According to PBEsol on HSE06 geometries, the gallium-nitrogen pair (Ga(Al)–N(O)) in theta-alumina (charge 0, spin 1/2, on the Al site with 4 O at a mean 1.77 Å and the O site with 3 Al at a mean 1.79 Å, about C1 symmetry, nucleus: O with 3 Al at 1.76 to 1.89 Å, 2.6 Å from the atom with the most spin) has an isotropic ¹⁷O hyperfine coupling a of -19.1 MHz, an axial ¹⁷O hyperfine coupling b (A∥ = a + 2b) of -13.2 MHz, a quadrupole coupling eQVzz/h of ¹⁷O of 2.45 MHz and a net spin on the atom (in its Voronoi cell) of 0.080 electrons.
At the r2SCAN+rVV10 level, magnesium in an interstitial position in stibnite antimony trisulfide [Pnma, No. 62] shows a Bader charge of the Mg atom (defect charge +2) of 1.67 e and a Bader charge of the Mg atom (defect charge 0) of 1.64 e.
According to r²SCAN, a Ga atom (with a share of the trapped electrons; neighbours O at 1.94, 1.99 and 2.13 Å; nearest metal Ga at 2.92 Å; 1.89 Å from the defect) at an O vacancy (charge 0; the missing O was bonded to 3 Ga; nearest metals Ga at 1.9 Å, Ga at 2.2 Å, Ga at 2.4 Å, Ga at 2.6 Å and Ga at 3.9 Å) in non-crystalline In-Ga oxide of metal composition In:Ga = 1:5 (remark: a learned potential made the glass) has a gain of s electrons in the atom's sphere (relative to the same atom without the defect) of 0.23.
At the GGA-PBEsol level, the band of the antisymmetric deformation of CH3 bonded to C (4 modes per cell) at the reacting site after the step O-SiMe3* + AlMe2(OiPr) → O-AlMe(OiPr)* + SiMe4 (earlier: SiMe3(NMe2) binds at O-H and loses NMe2 as HNMe2) on α-cristobalite SiO2(101) with 4.9 single silanols per nm² (1.6 nm² cell) (remark: not checked against measurements; the product may have lower forms) shows an infrared intensity (per cell, field normal to the surface) of 4.1 km/mol.
According to r2SCAN+rVV10//rev-vdW-DF2, CH3 on Ru(0001) precovered with C5HF6O2 (hfac) at 1.3 per nm² (1.59 nm² cell, hfac: hexafluoroacetylacetonate) (remark: the same calculation in rev-vdW-DF2 missed its lab check on clean surfaces; the clean surface's cell may differ in width) has a change in adsorption energy from the clean surface (positive if weaker) of -0.03 eV.
According to HSE06, carbon-site selenium in 4H-silicon carbide [P6_3mc, No. 186] (4H polytype, charge +1, spin 1/2, on the hexagonal site of C, about Cs symmetry, nucleus: C with 4 Si at 1.87 to 1.89 Å, 3.17 Å from the atom with the most spin) (remark: rough, as it's sensitive to the k-mesh) has a principal ¹³C hyperfine value (smallest in size) of 18.0 MHz, a principal ¹³C hyperfine value (middle in size) of 18.2 MHz, a principal ¹³C hyperfine value (largest in size) of 22.4 MHz and a core-polarization part of the isotropic ¹³C hyperfine coupling of -0.49 MHz.
According to HSE06 on r2SCAN geometries, an O atom (bonded to 4 Zn; 3.44 Å from the defect) at an O vacancy (charge +2; the missing O was bonded to 1 In and 3 Zn; nearest metals Zn at 2.0 Å, Zn at 2.2 Å, Zn at 2.5 Å, In at 2.6 Å and In at 3.3 Å) in non-crystalline In-Zn oxide of metal composition In:Zn = 1:5 (remark: such values missed their lab check; a learned potential made the glass) has a quadrupole coupling C_Q of ¹⁷O of -1.46 MHz.
According to PBEsol on HSE06 geometries, zirconium-site ruthenium in monoclinic zirconia (charge -1, spin 1/2, about C1 symmetry, nucleus: Zr with 7 O at 2.05 to 2.29 Å, 3.33 Å from the atom with the most spin) (remark: hardly checked against measurements for such a metal; the isotropic part lacks core polarization) has an axial ⁹¹Zr hyperfine coupling b (A∥ = a + 2b) of -0.92 MHz.
At the r2SCAN+rVV10 level, the reaction Al-N + CH3OH → Al-OCH3 + H-N of one molecule with one Al-N bond in amorphous AlN (at one 1.87 Å bond picked as typical, with the attacked Al bonded to 4 N, and the leaving N to 3 Al at angles of 110° and 114° to the bond, in the product) (remark: a learned potential made the glass; other bonds change too; the molecule splits at another bond first; the attacked bond doesn't fully break) shows a distance from the attacked Al to the leaving N of 1.94 Å, a distance from the attacked Al to the molecule's O of 1.88 Å, a distance from the molecule's O to the transferred H of 1.97 Å and a distance from the leaving N to the transferred H of 1.03 Å.
According to TASK on r2SCAN geometries, ZnSe (F-43m) with I on 6.25% of the Se sites (1.4×10²¹ cm⁻³) (periodic array of neutral dopants, at the undoped r2SCAN lattice, no spin-orbit coupling) (remark: not checked against measurements) has a number of free electrons per dopant of 1.
At the ωB97X-D3(BJ) level, the reaction of CuCl with HBr to form CuBr and HCl in the gas phase shows a Cu-Cl distance (reacting bond in the first reactant) of 2.08 Å, a Cu-Cl Mayer bond order (reacting bond in the first reactant) of 0.94, a Hirshfeld charge on the Cu in the first reactant of 0.42 e, a H-Br distance (reacting bond in the second reactant) of 1.42 Å and a H-Br Mayer bond order (reacting bond in the second reactant) of 0.99.
According to r2SCAN+rVV10, one Kr atom in methylated silica glass (SiCOH) with equal numbers of methyl groups and Si atoms (simulation cell Si22C22O33H66) (TS geometry at one supercell's bottleneck, centred 1.75 Å from the nearest atom of the empty host, with a closest Kr–H contact of 2.79 Å) (remark: the glass is a bond-switching model; the barrier is only a lower bound for its path; one of the path's saddles is unconfirmed, so the barrier may be too low) has a Bader charge of Kr of 0.01 e, a largest displacement of an atom of the glass of 1.91 Å, a strain energy of the glass of 0.31 eV and a strain energy that stays once the gas is removed of 0.04 eV.